Relaxed structures from a DFT study of these cases:
- an O vacancy with added H near the interface of orthorhombic Hf0.5Zr0.5O2(100) on amorphous Al2O3
- an O vacancy near the interface of orthorhombic Hf0.5Zr0.5O2(100) on amorphous Al2O3

They can include metastable forms and reference structures, such as a clean host or a free molecule. Learned potentials proposed many of the starting structures, and made any amorphous part.

A periodic cell (Al54HHf25O180Zr25, charge +2, net moment 1 μB), relaxed in r2SCAN:
285
Lattice="11.3069 0 0 0.0483 11.343 0 0 0 24.4208" pbc="T T T"
O 6.2 1.581 0.095
O 7.106 3.963 0.074
O 3.621 8.18 0.093
O 7.499 8.708 0.107
O 4.497 10.75 0.074
O 1.404 3.409 0.169
O 4.687 4.476 0.212
O 8.623 6.123 0.159
O 8.935 2.166 0.449
O 10.071 10.093 0.363
O 11.131 6.459 0.51
O 1.819 10.991 0.506
Zr 6.416 11.087 0.945
Zr 4.138 6.382 1.04
Zr 1.907 1.645 1.138
Zr 8.861 4.261 1.148
Zr 11.089 8.338 1.221
Hf 5.535 3.034 1.449
Hf 1.071 5.067 1.407
Hf 3.244 9.727 1.448
Hf 9.86 0.621 1.531
Hf 7.535 7.218 1.492
O 3.784 1.806 1.798
O 8.167 10.94 1.961
O 10.65 4.025 2.057
O 1.539 8.594 2.056
O 5.918 6.168 2.22
O 9.433 7.92 2.41
O 0.4 1.132 2.487
O 2.787 5.636 2.52
O 5.076 10.208 2.462
O 7.301 3.406 2.564
O 6.06 1.204 2.693
O 3.855 7.995 2.72
O 1.625 3.388 2.776
O 8.358 5.672 2.786
O 10.575 10.261 2.829
O 0.363 6.394 3.1
O 7.085 8.537 3.103
O 2.632 10.936 3.107
O 9.378 1.76 3.196
O 4.863 3.93 3.21
Zr 4.337 0.64 3.706
Zr 8.797 9.662 3.691
Zr 11.134 2.892 3.766
Zr 2.104 7.423 3.774
Zr 6.575 5.128 3.851
Hf 7.542 1.844 4.056
Hf 3.058 4.084 4.099
Hf 9.866 6.375 4.059
Hf 5.313 8.65 4.074
Hf 0.792 10.895 4.073
O 3.151 2.017 4.616
O 9.981 4.34 4.645
O 0.93 8.856 4.639
O 7.698 11.113 4.614
O 5.418 6.609 4.692
O 0.131 1.273 5.12
O 2.392 5.821 5.13
O 9.198 8.097 5.09
O 4.668 10.386 5.112
O 6.918 3.532 5.184
O 5.78 1.304 5.355
O 1.285 3.552 5.398
O 8.073 5.838 5.376
O 3.537 8.12 5.379
O 10.34 10.372 5.399
O 8.828 2.025 5.812
O 4.324 4.29 5.837
O 11.101 6.563 5.815
O 6.601 8.845 5.806
O 2.063 11.074 5.825
Zr 1.925 1.783 6.382
Zr 8.734 4.087 6.385
Zr 4.21 6.358 6.398
Zr 10.99 8.632 6.374
Zr 6.493 10.901 6.363
Hf 9.965 0.615 6.69
Hf 5.483 2.876 6.718
Hf 0.943 5.146 6.706
Hf 7.747 7.424 6.702
Hf 3.234 9.691 6.72
O 6.068 6.261 7.25
O 3.764 1.729 7.28
O 10.56 3.985 7.287
O 1.518 8.553 7.294
O 8.311 10.808 7.286
O 0.428 1.111 7.737
O 2.708 5.648 7.725
O 7.251 3.408 7.76
O 9.51 7.95 7.777
O 5.026 10.194 7.782
O 6.133 1.151 8.013
O 1.574 3.38 8.039
O 8.444 5.677 7.993
O 3.874 7.944 8.019
O 10.653 10.192 7.995
O 9.377 1.758 8.468
O 4.885 3.984 8.48
O 0.349 6.276 8.475
O 7.151 8.515 8.474
O 2.657 10.809 8.476
Zr 4.362 0.596 9.001
Zr 11.055 2.886 9.036
Zr 6.639 5.141 8.988
Zr 2.077 7.389 9.005
Zr 8.859 9.706 9.031
Hf 3.061 3.993 9.3
Hf 0.792 10.86 9.269
Hf 7.583 1.866 9.387
Hf 9.854 6.393 9.364
Hf 5.351 8.605 9.365
O 5.391 6.542 9.822
O 3.153 1.976 9.901
O 0.92 8.83 9.933
O 7.685 11.153 9.918
O 9.976 4.366 9.967
O 0.133 1.222 10.315
O 2.423 5.707 10.261
O 7.016 3.592 10.352
O 9.255 8.114 10.457
O 4.692 10.354 10.455
O 8.017 5.903 10.584
O 10.283 10.439 10.6
O 5.729 1.356 10.699
O 1.273 3.533 10.739
O 3.527 8.058 10.704
O 6.667 8.861 11.069
O 2.039 10.973 11.126
O 8.857 2.014 11.154
O 4.355 4.164 11.2
O 11.149 6.623 11.217
Zr 1.839 1.629 11.499
Zr 4.174 6.178 11.493
Zr 11.021 8.762 11.634
Zr 6.54 10.869 11.622
Zr 8.624 4.155 11.662
Hf 0.923 5.142 11.95
Hf 7.809 7.42 11.988
Hf 3.291 9.646 11.972
Hf 10.003 0.638 12.142
Hf 5.314 2.679 12.226
O 5.773 6.808 12.479
O 10.497 4.179 12.621
O 3.396 1.954 12.744
O 8.426 10.698 12.691
O 2.545 6.148 12.77
O 1.515 8.585 12.82
O 0.395 1.651 12.945
O 7.08 3.313 12.984
O 8.256 5.711 13.134
O 9.574 8.084 13.149
O 11.061 10.358 13.093
O 5.99 0.746 13.215
O 1.431 3.954 13.829
O 7.211 8.402 13.827
O 2.794 10.64 13.799
O 9.44 1.99 13.868
Al 10.977 3.013 13.904
O 3.966 8.349 13.862
Al 2.107 7.274 14.105
Al 5.651 7.596 14.099
Al 8.654 9.525 14.07
Al 2.875 2.873 14.166
O 4.424 3.714 14.154
Al 1.154 10.003 14.153
Al 7.928 2.683 14.371
O 0.355 6.398 14.448
Al 10.186 7.364 14.736
Al 7.74 5.631 14.814
O 5.974 5.93 14.85
Al 6.388 0.263 14.856
Al 3.93 9.92 14.945
Al 4.486 5.054 15.24
O 2.831 5.866 15.336
O 1.532 8.503 15.319
O 7.787 10.521 15.293
Al 1.022 4.968 15.389
O 10.04 9.054 15.391
O 6.965 1.766 15.471
O 8.179 4.055 15.457
O 2.245 2.219 15.575
O 10.876 3.852 15.557
O 0.77 11.02 15.624
O 8.935 6.597 15.731
O 5.02 11.135 15.712
O 5.364 8.18 15.841
H 4.492 7.921 16.202
Al 1.586 0.977 16.512
O 3.271 9.799 16.563
Al 11.032 9.969 16.573
Al 9.479 3.878 16.693
O 4.459 4.838 16.992
Al 2.147 8.598 17.01
Al 8.245 10.257 16.982
Al 7.365 1.944 17.164
O 1.212 5.231 17.208
O 9.111 2.241 17.296
Al 6.27 8.051 17.386
O 7.954 8.583 17.444
O 9.83 10.867 17.437
Al 2.956 5.637 17.522
O 6.77 6.338 17.506
Al 4.349 10.945 17.488
O 7.28 0.25 17.712
Al 8.671 6.803 17.69
O 3.169 7.368 17.711
O 2.775 0.59 17.782
O 0.436 1.383 17.791
O 0.713 9.203 17.839
O 6.481 3.169 17.881
Al 5.962 4.784 17.951
O 9.173 5.026 17.987
O 5.403 9.437 17.999
O 10.39 7.161 18.244
Al 10.085 1.112 18.334
Al 0.243 5.842 18.589
O 5.058 0.323 18.982
Al 1.654 1.079 19.153
O 3.147 5.359 19.326
Al 0.058 8.338 19.321
Al 6.89 0.133 19.43
O 1.276 7.023 19.424
O 1.722 2.844 19.73
O 5.854 4.902 19.704
O 8.051 6.758 19.731
Al 5.036 9.246 19.693
O 10.23 2.181 19.8
O 10.932 4.781 19.849
Al 3.097 7.237 19.794
O 5.105 7.481 19.783
O 8.871 0.226 19.875
O 3.258 9.176 19.859
Al 9.111 5.124 20.017
O 0.533 11.18 19.969
O 9.839 8.896 20.148
O 8.128 3.722 20.317
Al 3.089 3.88 20.26
Al 6.366 6.414 20.348
Al 4.436 1.075 20.44
O 6.856 1.621 20.364
O 4.473 2.823 20.35
Al 0.145 3.22 20.433
O 6.472 10.063 20.367
O 2.769 0.524 20.467
Al 6.293 3.358 20.525
Al 8.635 2.012 20.63
Al 2.062 10.235 20.743
Al 10.263 10.589 20.652
O 0.844 8.924 20.967
Al 8.933 7.689 21.176
O 9.337 5.984 21.614
O 3.082 7.165 21.779
O 2.541 4.304 21.937
O 4.995 0.299 21.955
O 7.749 8.697 22.039
O 0.255 2.768 22.135
O 6.424 6.243 22.081
Al 6.33 10.331 22.116
O 6.268 3.493 22.316
O 8.772 2.059 22.389
O 0.489 6.369 22.434
Al 0.281 8.121 22.419
O 2.785 10.105 22.408
O 10.294 10.585 22.397
O 5.298 8.898 22.495
Al 2.145 5.91 22.636
Al 3.6 8.563 22.794
Al 1.825 2.995 22.929
O 9.879 8.002 22.91
Al 3.645 0.142 23.113
Al 6.584 7.782 23.101
Al 10.079 6.002 23.32
O 2.75 1.607 23.387
Al 7.352 2.467 23.445
Al 10.21 2.475 23.407
Al 6.058 4.965 23.411
Al 8.844 9.592 23.405
O 7.452 10.892 23.374
O 10.05 4.223 23.788
O 0.823 8.955 23.831
Al 0.249 10.694 23.812
O 11.146 1.109 24.238
O 5.917 6.688 24.327
O 2.415 5.84 24.366

A periodic cell (Al54HHf25O180Zr25, charge +1), relaxed in r2SCAN:
285
Lattice="11.3069 0 0 0.0483 11.343 0 0 0 24.4208" pbc="T T T"
O 6.199 1.591 0.091
O 7.103 3.967 0.061
O 8.615 6.132 0.149
O 3.613 8.186 0.099
O 7.502 8.714 0.115
O 4.485 10.77 0.086
O 1.393 3.415 0.171
O 4.686 4.482 0.214
O 10.07 10.098 0.366
O 8.954 2.179 0.468
O 11.123 6.462 0.511
O 1.809 10.994 0.513
Zr 6.417 11.091 0.937
Zr 4.134 6.388 1.044
Zr 1.905 1.651 1.139
Zr 8.861 4.266 1.142
Zr 11.088 8.339 1.218
Hf 1.067 5.073 1.413
Hf 3.242 9.732 1.45
Hf 9.86 0.626 1.537
Hf 5.534 3.04 1.452
Hf 7.535 7.22 1.495
O 3.783 1.818 1.798
O 8.165 10.947 1.957
O 10.644 4.031 2.063
O 1.539 8.592 2.054
O 5.921 6.165 2.224
O 9.435 7.921 2.407
O 0.4 1.136 2.491
O 2.789 5.635 2.521
O 5.08 10.208 2.459
O 7.303 3.408 2.566
O 6.058 1.211 2.698
O 3.856 7.993 2.717
O 1.622 3.392 2.78
O 8.362 5.673 2.784
O 10.572 10.265 2.835
O 0.367 6.39 3.101
O 7.087 8.539 3.097
O 2.633 10.939 3.109
O 9.379 1.758 3.21
O 4.868 3.931 3.216
Zr 4.34 0.639 3.712
Zr 8.799 9.66 3.693
Zr 11.135 2.891 3.776
Zr 2.106 7.424 3.776
Zr 6.583 5.122 3.855
Hf 7.543 1.841 4.07
Hf 3.061 4.08 4.105
Hf 9.871 6.366 4.063
Hf 5.317 8.651 4.07
Hf 0.791 10.898 4.08
O 3.156 2.015 4.617
O 0.932 8.857 4.634
O 7.699 11.112 4.607
O 9.984 4.334 4.659
O 5.427 6.606 4.693
O 0.131 1.275 5.128
O 2.398 5.818 5.129
O 9.204 8.091 5.082
O 4.672 10.383 5.102
O 6.92 3.529 5.202
O 5.789 1.298 5.373
O 1.291 3.548 5.402
O 8.079 5.827 5.375
O 3.54 8.12 5.364
O 10.347 10.371 5.408
O 8.825 2.018 5.832
O 4.327 4.278 5.844
O 11.111 6.559 5.81
O 6.61 8.84 5.791
O 2.067 11.077 5.823
Zr 1.937 1.782 6.396
Zr 8.726 4.08 6.41
Zr 4.216 6.354 6.392
Zr 10.996 8.63 6.38
Zr 6.501 10.89 6.374
Hf 9.968 0.609 6.709
Hf 5.484 2.867 6.748
Hf 0.944 5.138 6.713
Hf 7.756 7.416 6.698
Hf 3.243 9.692 6.711
O 3.772 1.706 7.285
O 10.563 3.971 7.301
O 6.07 6.252 7.256
O 1.523 8.563 7.283
O 8.32 10.799 7.274
O 0.437 1.106 7.745
O 2.715 5.644 7.72
O 7.257 3.395 7.803
O 9.521 7.936 7.759
O 5.029 10.19 7.758
O 1.593 3.376 8.044
O 8.436 5.666 7.993
O 3.883 7.938 7.978
O 10.659 10.191 8.011
O 6.125 1.148 8.055
O 7.164 8.508 8.434
O 9.377 1.733 8.502
O 4.883 3.983 8.487
O 0.358 6.269 8.463
O 2.667 10.806 8.48
Zr 4.366 0.572 9.036
Zr 11.083 2.855 9.042
Zr 6.61 5.147 9.017
Zr 2.098 7.392 8.998
Zr 8.862 9.693 9.044
Hf 3.063 4.046 9.323
Hf 5.367 8.566 9.331
Hf 0.813 10.829 9.293
Hf 7.58 1.826 9.438
Hf 9.865 6.374 9.352
O 5.357 6.536 9.82
O 3.225 2.008 9.931
O 0.923 8.817 9.924
O 7.666 11.116 9.892
O 10.011 4.331 9.993
O 0.175 1.194 10.332
O 2.41 5.749 10.254
O 6.923 3.56 10.428
O 9.281 8.096 10.424
O 4.739 10.301 10.418
O 8.049 5.846 10.565
O 3.513 8.086 10.639
O 10.301 10.427 10.623
O 1.296 3.498 10.711
O 5.744 1.298 10.808
O 6.747 8.809 10.995
O 8.852 1.987 11.187
O 4.323 4.286 11.193
O 11.105 6.594 11.201
O 2.136 10.963 11.159
Zr 1.896 1.595 11.516
Zr 4.102 6.34 11.617
Zr 6.516 10.724 11.647
Zr 8.632 4.125 11.675
Zr 11.061 8.74 11.655
Hf 0.836 5.073 11.909
Hf 7.877 7.375 11.969
Hf 3.427 9.605 12.05
Hf 5.303 2.855 12.108
Hf 10.057 0.603 12.153
O 5.922 6.739 12.377
O 3.471 1.986 12.74
O 10.47 4.117 12.656
O 2.389 5.972 12.748
O 8.467 10.697 12.696
O 1.494 8.535 12.819
O 0.421 1.642 12.945
O 7.104 3.247 13.015
H 7.068 1.235 13.062
O 8.294 5.668 13.143
O 11.134 10.362 13.106
O 9.643 8.073 13.15
O 6.237 0.776 13.303
O 3.878 7.808 13.404
O 7.305 8.371 13.747
O 9.453 1.98 13.933
O 1.395 3.897 13.892
Al 5.639 7.699 13.938
O 2.931 10.441 13.892
Al 11.001 2.981 13.954
O 4.434 3.825 14.103
Al 2.135 7.201 14.055
Al 8.69 9.517 14.065
Al 2.918 2.909 14.169
Al 1.233 9.924 14.182
Al 7.986 2.762 14.454
O 0.332 6.387 14.483
Al 7.712 5.723 14.811
O 5.953 6.074 14.845
Al 10.202 7.371 14.76
Al 6.442 0.269 15.019
Al 4.157 9.945 15.105
Al 4.481 5.156 15.218
O 2.79 5.843 15.346
O 1.644 8.447 15.307
O 7.829 10.516 15.312
Al 0.998 4.978 15.408
O 10.079 9.069 15.392
O 7.032 1.805 15.528
O 2.346 2.131 15.539
O 8.136 4.149 15.501
O 5.284 8.548 15.488
O 10.842 3.867 15.603
O 0.811 11 15.621
O 8.914 6.652 15.74
O 4.981 0 15.852
Al 1.645 0.95 16.519
O 3.223 9.952 16.608
Al 11.051 9.989 16.579
Al 9.44 3.957 16.728
O 4.446 4.864 16.965
Al 6.118 8.152 17.032
Al 2.216 8.629 16.99
Al 8.256 10.277 17.013
Al 7.357 1.994 17.233
O 1.19 5.25 17.228
O 9.102 2.307 17.339
O 6.65 6.453 17.437
O 7.859 8.618 17.367
Al 2.944 5.665 17.506
O 9.845 10.887 17.455
Al 4.321 11.033 17.552
O 7.292 0.279 17.737
Al 8.567 6.889 17.707
O 0.451 1.399 17.765
O 3.139 7.386 17.777
O 0.729 9.188 17.817
O 2.794 0.702 17.86
O 6.452 3.221 17.919
Al 5.939 4.856 17.929
O 5.355 9.444 17.939
O 9.03 5.089 18.007
Al 10.108 1.154 18.311
O 10.345 7.176 18.256
Al 0.233 5.88 18.6
O 5.066 0.322 19.033
Al 1.639 1.128 19.179
O 3.127 5.368 19.319
Al 0.045 8.361 19.307
Al 6.899 0.129 19.461
O 1.237 7.035 19.476
Al 5.022 9.239 19.631
O 1.691 2.881 19.747
O 5.856 4.949 19.69
O 7.996 6.819 19.718
O 10.227 2.168 19.811
O 10.878 4.781 19.802
Al 3.077 7.262 19.778
O 3.238 9.229 19.841
O 8.839 0.224 19.921
O 5.013 7.5 19.872
Al 9.062 5.157 19.978
O 0.525 11.211 19.962
O 9.823 8.925 20.135
O 4.463 2.847 20.342
O 8.125 3.73 20.318
Al 3.073 3.902 20.259
Al 6.32 6.468 20.349
O 6.845 1.641 20.363
Al 0.112 3.25 20.438
O 6.453 10.038 20.356
O 2.75 0.572 20.514
Al 4.427 1.099 20.465
Al 6.286 3.387 20.486
Al 8.624 2.017 20.637
Al 2.058 10.264 20.744
Al 10.262 10.607 20.657
O 0.82 8.968 20.968
Al 8.911 7.718 21.154
O 9.317 6.012 21.581
O 3.038 7.193 21.796
O 2.532 4.318 21.945
O 5.002 0.309 21.967
O 7.74 8.719 22.045
O 0.237 2.788 22.138
O 6.421 6.262 22.084
Al 6.325 10.316 22.108
O 6.248 3.516 22.294
O 8.755 2.071 22.399
O 0.468 6.371 22.434
Al 0.277 8.129 22.407
O 2.78 10.117 22.414
O 10.287 10.6 22.404
O 5.294 8.909 22.539
Al 2.128 5.923 22.642
Al 3.591 8.574 22.798
Al 1.813 3.004 22.928
O 9.871 8.013 22.9
Al 3.642 0.153 23.113
Al 6.582 7.792 23.113
Al 10.06 6.016 23.3
O 2.743 1.618 23.394
Al 7.315 2.486 23.415
Al 10.197 2.483 23.417
Al 6.051 4.979 23.405
Al 8.842 9.602 23.406
O 7.441 10.896 23.374
O 10.035 4.236 23.777
O 0.816 8.957 23.826
Al 0.247 10.698 23.814
O 11.145 1.115 24.237
O 5.914 6.694 24.335
O 2.407 5.847 24.372

A periodic cell (Al54HHf25O180Zr25, charge +1), relaxed in r2SCAN:
285
Lattice="11.3069 0 0 0.0483 11.343 0 0 0 24.4208" pbc="T T T"
O 6.207 1.592 0.099
O 7.113 3.973 0.073
O 3.626 8.187 0.098
O 7.516 8.705 0.107
O 4.5 10.763 0.085
O 1.414 3.415 0.169
O 4.694 4.481 0.215
O 8.633 6.128 0.166
O 10.076 10.099 0.369
O 8.944 2.175 0.457
O 11.139 6.465 0.513
O 1.823 10.998 0.512
Zr 6.421 11.098 0.949
Zr 4.144 6.389 1.043
Zr 1.912 1.652 1.143
Zr 8.867 4.267 1.155
Zr 11.094 8.341 1.226
Hf 1.079 5.074 1.41
Hf 9.865 0.629 1.542
Hf 5.541 3.044 1.458
Hf 7.543 7.224 1.5
Hf 3.251 9.733 1.455
O 3.789 1.818 1.802
O 8.169 10.948 1.963
O 10.656 4.031 2.062
O 1.545 8.6 2.057
O 5.925 6.172 2.224
O 9.438 7.93 2.414
O 0.406 1.142 2.494
O 2.793 5.644 2.52
O 5.083 10.217 2.47
O 7.306 3.415 2.572
O 6.064 1.215 2.702
O 3.861 8.002 2.725
O 1.629 3.398 2.783
O 8.365 5.679 2.794
O 10.575 10.275 2.839
O 0.368 6.399 3.102
O 7.088 8.543 3.109
O 2.636 10.943 3.113
O 9.381 1.767 3.207
O 4.869 3.939 3.218
Zr 4.342 0.647 3.719
Zr 8.802 9.668 3.705
Zr 11.14 2.899 3.781
Zr 2.107 7.431 3.783
Zr 6.582 5.136 3.864
Hf 7.546 1.851 4.075
Hf 3.064 4.09 4.112
Hf 9.874 6.378 4.074
Hf 5.318 8.658 4.086
Hf 0.796 10.903 4.087
O 3.156 2.023 4.623
O 0.925 8.862 4.637
O 7.698 11.119 4.622
O 9.984 4.342 4.657
O 5.426 6.617 4.7
O 0.131 1.281 5.13
O 2.397 5.827 5.131
O 9.199 8.101 5.093
O 4.674 10.394 5.125
O 6.921 3.541 5.2
O 5.784 1.313 5.368
O 1.293 3.555 5.408
O 8.078 5.842 5.388
O 3.539 8.13 5.376
O 10.34 10.378 5.41
O 8.824 2.028 5.829
O 4.326 4.292 5.849
O 11.108 6.566 5.818
O 6.601 8.851 5.819
O 2.068 11.08 5.831
Zr 1.935 1.788 6.403
Zr 8.73 4.093 6.415
Zr 4.208 6.369 6.409
Zr 10.989 8.637 6.388
Zr 6.489 10.911 6.385
Hf 9.965 0.619 6.711
Hf 5.483 2.882 6.747
Hf 0.945 5.144 6.725
Hf 7.742 7.424 6.72
Hf 3.244 9.697 6.737
O 3.773 1.716 7.291
O 10.563 3.979 7.3
O 6.063 6.256 7.263
O 1.521 8.57 7.286
O 8.303 10.816 7.3
O 0.435 1.112 7.743
O 2.712 5.658 7.726
O 7.25 3.413 7.792
O 9.504 7.955 7.774
O 5.034 10.202 7.812
O 6.135 1.155 8.03
O 8.432 5.676 8.005
O 3.883 7.955 8.006
O 10.641 10.199 8.002
O 1.59 3.389 8.058
O 9.378 1.753 8.489
O 4.879 3.98 8.501
O 0.347 6.28 8.464
O 7.144 8.509 8.491
O 2.664 10.808 8.483
Zr 4.368 0.593 9.035
Zr 6.604 5.163 9.029
Zr 2.09 7.387 9.005
Zr 11.082 2.867 9.056
Zr 8.846 9.718 9.053
Hf 0.8 10.837 9.282
Hf 7.58 1.868 9.418
Hf 3.069 4.014 9.362
Hf 9.855 6.396 9.362
Hf 5.353 8.601 9.406
O 5.354 6.556 9.842
O 3.16 1.973 9.918
O 0.881 8.804 9.907
O 10.022 4.363 9.991
O 7.665 11.157 9.956
O 0.15 1.199 10.322
O 2.401 5.731 10.261
O 6.971 3.589 10.399
O 9.24 8.119 10.438
O 4.686 10.356 10.539
O 8.031 5.888 10.571
O 10.265 10.439 10.605
O 5.713 1.364 10.705
O 1.287 3.485 10.743
O 3.489 8.074 10.662
O 6.655 8.882 11.097
O 2.041 10.915 11.113
O 8.849 2.017 11.17
O 4.333 4.242 11.23
O 11.089 6.606 11.204
Zr 1.869 1.558 11.529
Zr 4.103 6.284 11.621
Zr 11.005 8.754 11.63
Zr 8.627 4.174 11.673
Zr 6.516 10.904 11.681
Hf 0.826 5.081 11.912
Hf 7.821 7.414 11.983
Hf 3.303 9.586 12.049
Hf 9.995 0.628 12.162
Hf 5.358 2.77 12.204
O 5.89 6.718 12.409
O 3.442 1.967 12.731
O 10.474 4.118 12.662
O 8.405 10.691 12.714
O 2.384 5.983 12.756
O 1.477 8.554 12.789
O 0.401 1.619 12.944
O 7.114 3.406 13.01
O 8.347 5.725 13.137
O 9.595 8.089 13.147
O 11.027 10.342 13.098
O 6.126 0.925 13.211
O 3.869 7.843 13.47
O 2.633 10.692 13.728
O 7.248 8.332 13.815
O 9.456 1.951 13.888
Al 10.996 2.967 13.942
O 1.407 3.874 13.902
Al 5.619 7.604 14.016
Al 2.131 7.212 14.055
Al 8.632 9.499 14.077
Al 2.901 2.862 14.172
O 4.424 3.748 14.152
Al 1.095 9.932 14.165
Al 7.959 2.7 14.364
O 0.321 6.368 14.463
Al 10.171 7.342 14.731
Al 4.051 10.506 14.719
Al 6.426 0.304 14.841
Al 7.743 5.642 14.792
O 5.988 5.937 14.819
Al 4.495 5.095 15.236
O 1.551 8.465 15.268
O 7.755 10.49 15.309
Al 0.997 4.965 15.399
O 2.805 5.84 15.355
O 10.034 9.033 15.401
O 7.076 1.764 15.489
O 2.362 2.027 15.529
O 8.197 4.073 15.46
O 10.877 3.813 15.601
O 0.745 10.961 15.644
O 8.921 6.601 15.743
O 5.334 8.152 15.734
O 4.971 0.203 15.814
H 4.546 8.698 15.982
O 3.438 9.817 16.292
Al 1.566 0.915 16.511
Al 11.015 9.921 16.601
Al 9.47 3.885 16.712
Al 2.246 8.676 16.893
O 4.455 4.865 16.987
Al 8.223 10.245 16.996
Al 7.367 1.948 17.184
O 1.199 5.239 17.216
O 9.108 2.254 17.348
Al 6.209 8.022 17.273
O 7.903 8.574 17.438
Al 2.945 5.694 17.475
O 6.756 6.334 17.494
O 9.823 10.839 17.466
Al 4.372 10.993 17.456
O 7.285 0.251 17.734
Al 8.653 6.822 17.681
O 3.125 7.426 17.74
O 2.716 0.445 17.798
O 0.436 1.39 17.781
O 0.794 9.2 17.808
O 6.464 3.167 17.896
Al 5.948 4.788 17.946
O 5.374 9.443 17.921
O 9.167 5.046 18.001
O 10.39 7.192 18.225
Al 10.089 1.107 18.342
Al 0.232 5.858 18.587
O 5.047 0.309 18.996
Al 1.64 1.067 19.157
O 3.149 5.378 19.296
Al 0.089 8.353 19.3
Al 6.898 0.137 19.445
O 1.254 7.012 19.467
Al 5.034 9.266 19.629
O 1.724 2.846 19.715
O 5.857 4.915 19.704
O 8.051 6.768 19.732
O 10.243 2.166 19.818
O 10.925 4.781 19.843
Al 3.084 7.257 19.755
O 5.099 7.504 19.765
O 8.866 0.225 19.9
O 3.264 9.199 19.854
Al 9.105 5.131 20.009
O 0.527 11.179 19.959
O 9.858 8.898 20.143
Al 3.089 3.9 20.232
O 4.471 2.831 20.34
O 8.133 3.721 20.316
Al 6.358 6.438 20.335
Al 4.432 1.082 20.448
O 6.855 1.627 20.372
Al 0.151 3.227 20.43
O 6.468 10.051 20.35
O 2.76 0.543 20.482
Al 6.295 3.367 20.517
Al 8.64 2.014 20.637
Al 2.077 10.242 20.747
Al 10.267 10.587 20.658
O 0.855 8.944 20.972
Al 8.94 7.695 21.166
O 9.338 5.989 21.613
O 3.086 7.178 21.777
O 2.545 4.313 21.922
O 5.003 0.299 21.955
O 7.758 8.707 22.034
O 0.265 2.777 22.136
O 6.423 6.255 22.074
Al 6.337 10.32 22.106
O 6.269 3.502 22.313
O 8.776 2.069 22.397
O 0.493 6.375 22.439
Al 0.29 8.128 22.415
O 2.797 10.111 22.414
O 10.299 10.591 22.403
O 5.311 8.902 22.519
Al 2.153 5.92 22.628
Al 3.611 8.566 22.793
Al 1.838 3.005 22.926
O 9.885 8.007 22.907
Al 3.655 0.148 23.118
Al 6.596 7.785 23.103
Al 10.085 6.009 23.318
O 2.76 1.615 23.389
Al 7.353 2.479 23.445
Al 10.217 2.483 23.412
Al 6.061 4.974 23.409
Al 8.85 9.596 23.407
O 7.451 10.892 23.373
O 10.057 4.23 23.791
O 0.825 8.961 23.832
Al 0.254 10.699 23.819
O 11.151 1.116 24.243
O 5.927 6.69 24.328
O 2.424 5.843 24.361
